compound  symmetry  case  theory  remark  result  observed
Cu3SbSe4  Fmm2  -  DFT-PBE  -  density of states within about 0.4 eV of the Fermi level 0.493 states/eV per atom  -
IrCoSi4  R-3m  -  DFT-PBEsol  -  density of states within about 0.4 eV of the Fermi level 0.339 states/eV per atom  -
CoNiSi4  R-3m  point defect V_Co⁰, 24-atom supercell  DFT-PBE  -  density of states within about 0.4 eV of the Fermi level 0.269 states/eV per atom  -
Mo2S5Ta2Te3  Cm  point defect In_Mo (12-fold site), 12.5% In substitution  PBE+D3(BJ)  doubtful: the average over energy may be far from the value at the Fermi level itself, and can even change the other way  density of states within about 0.4 eV of the Fermi level 0.411 states/eV per atom  -
CGeSn2  P-4m2  point defect In_Sn, 1-in-16 replacement  DFT-PBEsol  -  density of states within about 0.4 eV of the Fermi level 0.232 states/eV per atom  -
O4TaTi  Cmmm  -  DFT-PBEsol  -  density of states within about 0.4 eV of the Fermi level 0.475 states/eV per atom; spin polarisation near the Fermi level 34.69 %; largest spin moment on one atom 0.404 μB  -
CN5Nb3Ta3  P4mm  point defect Se_N (site 4 of 5), 20% Se substitution  PBE+SOC  -  density of states within about 0.4 eV of the Fermi level 0.417 states/eV per atom  -
O4PtRh  Cmmm  -  PW91  -  density of states within about 0.4 eV of the Fermi level 0.592 states/eV per atom  -
CoFe  C2/m  -  DFT-PBE  -  density of states within about 0.4 eV of the Fermi level 0.790 states/eV per atom; spin polarisation near the Fermi level -53.55 %; largest spin moment on one atom 2.692 μB  CoFe (Pm-3m): ordered moment 2.9 μB (for Fe)
STaTe  P-6m2  -  DFT-r2SCAN  doubtful  density of states within about 0.4 eV of the Fermi level 0.798 states/eV per atom  -
MoS4Ta  P-6m2  point defect V_Mo⁰, biaxially strained by +1% in the (0001) plane, cell of 24 atoms  optB88-vdW  doubtful  density of states within about 0.4 eV of the Fermi level 0.701 states/eV per atom  -
Hg3Li  P6_3/mmc  point defect Mg_Li, 16.7% Mg doping, +1.2% biaxial strain in the (0001) plane  DFT-r2SCAN  -  density of states within about 0.4 eV of the Fermi level 0.276 states/eV per atom  -
GePdPt7Si7  P1  -  DFT-PBE  -  density of states within about 0.4 eV of the Fermi level 0.259 states/eV per atom  -
Mg3Hf3Tl2  Amm2  neutral Mg-on-Tl antisite (site 1 of 2), 32-atom cell  DFT (LDA)  -  density of states within about 0.4 eV of the Fermi level 0.649 states/eV per atom  -
Al2GaGeMn2  P4mm  point defect V_Mn⁰, 24-atom supercell  DFT-PBE  -  density of states within about 0.4 eV of the Fermi level 0.467 states/eV per atom; spin polarisation near the Fermi level -11.93 %; net spin moment of the cell 14.15 μB; largest spin moment on one atom 2.217 μB  -
Ti3MoSi8  C2  -  AM05  -  density of states within about 0.4 eV of the Fermi level 0.427 states/eV per atom  -